First-principles data

SrY4Mg5 (space group P4/mmm) was studied in r²SCAN, where its Y–Mg nearest-neighbor distance equals 3.30 Å and its Sr–Mg nearest-neighbor distance equals 3.60 Å.
LaCu3Ga2 (space group P63/mmc) was studied in r²SCAN, where its Cu–Ga nearest-neighbor distance equals 2.43 Å, its NN Cu–Cu separation equals 2.61 Å and its La–Ga nearest-neighbor distance equals 3.17 Å.
EuHf2N3 (space group P-3m1) was studied in r²SCAN, where its Hf–N nearest-neighbor distance equals 2.19 Å and its Eu–N nearest-neighbor distance equals 2.57 Å.
Within r²SCAN, Ni5CuGa6 (space group Cmmm) is found to have a Ni–Ga nearest-neighbor distance of 2.46 Å and a Cu–Ga nearest-neighbor distance of 2.52 Å.
Within r²SCAN+rVV10, C7H3O2N2Cl (space group P-1) is found to have a C–H nearest-neighbor distance of 1.08 Å, a C–N nearest-neighbor distance of 1.16 Å, an O–N nearest-neighbor distance of 1.22 Å, a NN C–C separation of 1.38 Å and a C–Cl nearest-neighbor distance of 1.71 Å.
Within r²SCAN, Nb6SnSb (space group Amm2) is found to have a NN Nb–Nb separation of 2.75 Å, a Nb–Sb nearest-neighbor distance of 2.89 Å and a Nb–Sn nearest-neighbor distance of 2.89 Å.
Within r²SCAN, Cs2TiF7 (space group C2/c) is found to have a Ti–F nearest-neighbor distance of 1.87 Å and a Cs–F nearest-neighbor distance of 2.94 Å.
Within r²SCAN+rVV10, FrHgAmSe3 (space group Cmcm) is found to have a Hg–Se nearest-neighbor distance of 2.61 Å, an Am–Se nearest-neighbor distance of 2.95 Å and a Fr–Se nearest-neighbor distance of 3.65 Å.